- NiGe (nickel germanide) (P2$_1$3), on the lattice of RhGe: PBEsol (remark: doubtful: the average over energy may be far from the value at the Fermi level itself, and can even change the other way) near-Fermi-level density of states (DOS, window half-width ≈ 0.2 eV) 0.504 states/eV per atom
- AgSbSe (C2/m), on the lattice of AgSbTe: PBEsol near-Fermi-level density of states (DOS, window half-width ≈ 0.2 eV) 0.305 states/eV per atom